First-principles data

one vanadium atom on a free-standing, defect-free hexagonal BN monolayer, adsorbed state, 72-atom supercell of the sheet by r²SCAN+rVV10 -> energy of the highest occupied state referenced to the atom-side vacuum level -3.08 eV, E$_{LUMO}$ vs. vacuum level on the side with the atom -1.97 eV
lone zinc adatom on suspended monolayer 1H-MoSe$_2$ with a molybdenum monovacancy, adsorbed state, 80-atom supercell of the sheet by r²SCAN+rVV10 -> energy of the highest occupied state referenced to the atom-side vacuum level -5.40 eV, E$_{LUMO}$ vs. vacuum level on the side with the atom -5.06 eV
one Sb atom on free-standing monolayer 1H-MoSe2 with two neighbouring empty Se columns, where it lands, in a periodic sheet of 77 atoms by HSE06+rVV10 on r²SCAN+rVV10 geometries -> energy of the highest occupied state referenced to the atom-side vacuum level -5.58 eV, E$_{LUMO}$ vs. vacuum level on the side with the atom -4.80 eV
Mg adatom on free-standing single-layer hexagonal BN with an SW defect, relaxed adsorption geometry, approach from above, periodic sheet of 72 atoms by HSE06+rVV10 on r²SCAN+rVV10 geometries (remark: the atom heals the defect) -> energy of the highest occupied state referenced to the atom-side vacuum level -4.99 eV, E$_{LUMO}$ vs. vacuum level on the side with the atom -1.70 eV
one Al atom on free-standing monolayer 1T-HfSe2 with one Se vacancy in the upper face, where it lands from above, in a periodic sheet of 47 atoms by HSE06+rVV10 on r²SCAN+rVV10 geometries -> energy of the highest occupied state referenced to the atom-side vacuum level -4.98 eV, E$_{LUMO}$ vs. vacuum level on the side with the atom -4.71 eV
one Cr atom on free-standing monolayer 1H-MoSe2 with one Mo vacancy, where it lands, in a periodic sheet of 80 atoms by HSE06+rVV10 on r²SCAN+rVV10 geometries -> energy of the highest occupied state referenced to the atom-side vacuum level -5.76 eV, E$_{LUMO}$ vs. vacuum level on the side with the atom -4.36 eV
single Ir atom on freestanding GaS monolayer with one S vacancy in the top S layer, relaxed adsorption geometry, approach from above, periodic sheet of 63 atoms by r²SCAN+rVV10 -> energy of the highest occupied state referenced to the atom-side vacuum level -6.38 eV, E$_{LUMO}$ vs. vacuum level on the side with the atom -5.58 eV
single Mo atom on suspended single-layer 1H-WS$_2$ with one V_S in the top face, relaxed adsorption geometry, approach from above, periodic sheet of 80 atoms by HSE06+rVV10 on r²SCAN+rVV10 geometries -> energy of the highest occupied state referenced to the atom-side vacuum level -5.76 eV, E$_{LUMO}$ vs. vacuum level on the side with the atom -4.13 eV
lone platinum atom on a free-standing one-layer h-BN membrane with a 21.8° pentagon/heptagon tilt grain boundary of the N-N bonded type, relaxed adsorption geometry, approach from above, periodic sheet of 96 atoms by r²SCAN+rVV10 (remark: the cell has a second, opposite boundary) -> energy of the highest occupied state referenced to the atom-side vacuum level -5.25 eV, E$_{LUMO}$ vs. vacuum level on the side with the atom -2.87 eV
lone Re atom on a substrate-free pristine 1H-WS$_2$ single layer, adsorbed state, 81-atom supercell of the sheet by HSE06+rVV10 on r²SCAN+rVV10 geometries -> energy of the highest occupied state referenced to the atom-side vacuum level -5.20 eV, E$_{LUMO}$ vs. vacuum level on the side with the atom -4.00 eV
one Co adatom on free-standing monolayer h-BN with a tetravacancy (one N and its three neighbours removed) with O substituted at all 6 rim sites, adsorbed state, 68-atom supercell of the sheet by HSE06+rVV10 on r²SCAN+rVV10 geometries -> energy of the highest occupied state referenced to the atom-side vacuum level -3.54 eV, E$_{LUMO}$ vs. vacuum level on the side with the atom -1.67 eV
Pb single atom on divacancy-defective freestanding h-BN monolayer, adsorbed state, 70-atom supercell of the sheet by HSE06+rVV10 on r²SCAN+rVV10 geometries -> energy of the highest occupied state referenced to the atom-side vacuum level -6.09 eV, E$_{LUMO}$ vs. vacuum level on the side with the atom -2.28 eV
single Ni atom on a suspended 1T-PtSe$_2$ monolayer containing a single Pt vacancy, relaxed adsorption geometry, approach from above, periodic sheet of 47 atoms by HSE06+rVV10 on r²SCAN+rVV10 geometries -> energy of the highest occupied state referenced to the atom-side vacuum level -5.59 eV, E$_{LUMO}$ vs. vacuum level on the side with the atom -4.64 eV
V adatom on a free-standing 1H-MoSe$_2$ monolayer containing a single top-layer Se vacancy, relaxed adsorption geometry, approach from above, periodic sheet of 80 atoms by HSE06+rVV10 on r²SCAN+rVV10 geometries -> energy of the highest occupied state referenced to the atom-side vacuum level -5.47 eV, E$_{LUMO}$ vs. vacuum level on the side with the atom -3.80 eV
single Pt atom on freestanding monolayer 1H-MoS$_2$ with one Mo and its six coordinating S atoms removed, adsorbed state, 74-atom supercell of the sheet by r²SCAN+rVV10 -> energy of the highest occupied state referenced to the atom-side vacuum level -5.86 eV, E$_{LUMO}$ vs. vacuum level on the side with the atom -5.55 eV
one Mn atom on free-standing monolayer 1H-MoSe2 with two Se vacancies, one in each face and as close as they can be, where it lands, in a periodic sheet of 79 atoms by r²SCAN+rVV10 -> energy of the highest occupied state referenced to the atom-side vacuum level -5.20 eV, E$_{LUMO}$ vs. vacuum level on the side with the atom -4.14 eV
lone rhodium atom on a free-standing one-layer h-BN membrane with a 21.8° pentagon/heptagon tilt grain boundary of the B-B bonded type, relaxed adsorption geometry, approach from above, periodic sheet of 96 atoms by HSE06+rVV10 on r²SCAN+rVV10 geometries (remark: the cell has a second, opposite boundary) -> energy of the highest occupied state referenced to the atom-side vacuum level -5.22 eV, E$_{LUMO}$ vs. vacuum level on the side with the atom -2.53 eV
lone Ag atom on a substrate-free pristine 1H-WS$_2$ single layer, adsorbed state, 81-atom supercell of the sheet by HSE06+rVV10 on r²SCAN+rVV10 geometries -> energy of the highest occupied state referenced to the atom-side vacuum level -4.41 eV, E$_{LUMO}$ vs. vacuum level on the side with the atom -3.73 eV
one Ni atom adsorbed on free-standing monolayer h-BN perforated by a six-atom (one-ring) hole, adsorbed state, 66-atom supercell of the sheet by r²SCAN+rVV10 -> energy of the highest occupied state referenced to the atom-side vacuum level -4.31 eV, E$_{LUMO}$ vs. vacuum level on the side with the atom -3.03 eV
one Ir atom on a free-standing h-BN monolayer with a four-atom vacancy (one N atom plus its three nearest neighbors removed), adsorbed state, 68-atom supercell of the sheet by r²SCAN+rVV10 -> energy of the highest occupied state referenced to the atom-side vacuum level -6.01 eV, E$_{LUMO}$ vs. vacuum level on the side with the atom -5.46 eV
single Cd atom on suspended single-layer 1H-WS$_2$ with one V_S in the top face, relaxed adsorption geometry, approach from above, periodic sheet of 80 atoms by r²SCAN+rVV10 -> energy of the highest occupied state referenced to the atom-side vacuum level -5.06 eV, E$_{LUMO}$ vs. vacuum level on the side with the atom -4.56 eV
one In atom on free-standing monolayer 1H-MoS2 with a 21.8° tilt boundary of pentagons and heptagons, with S-S bonds, where it lands, in a periodic sheet of 120 atoms by HSE06+rVV10 on r²SCAN+rVV10 geometries (remark: the cell has a second, opposite boundary; the spin state depends on the k-mesh) -> energy of the highest occupied state referenced to the atom-side vacuum level -5.51 eV, E$_{LUMO}$ vs. vacuum level on the side with the atom -5.13 eV
single Li atom on free-standing monolayer 1H-MoSe$_2$ with a V_MoSe3 vacancy complex (one Mo and three neighbouring Se, cut from the upper face), relaxed adsorption geometry, approach from above, periodic sheet of 77 atoms by HSE06+rVV10 on r²SCAN+rVV10 geometries -> energy of the highest occupied state referenced to the atom-side vacuum level -5.35 eV, E$_{LUMO}$ vs. vacuum level on the side with the atom -4.59 eV
one Cu atom on free-standing monolayer h-BN with a four-atom hole (one N and its three neighbours) whose 6 rim atoms are replaced by O, where it lands, in a periodic sheet of 68 atoms by HSE06+rVV10 on r²SCAN+rVV10 geometries -> energy of the highest occupied state referenced to the atom-side vacuum level -3.54 eV, E$_{LUMO}$ vs. vacuum level on the side with the atom -1.85 eV